First-principles data

## slab model of the monoclinic HfO2 (111) surface (P21/c, free-standing, 5 cation layers), surface loading of 3 H2O for every 49 Å² of each face
LDA on r2SCAN+rVV10 geometries results
remark: not checked against measurements; sensitive to the arrangement of H
vacuum-level difference ΔE_vac between the two sides (absolute value): 0.00 eV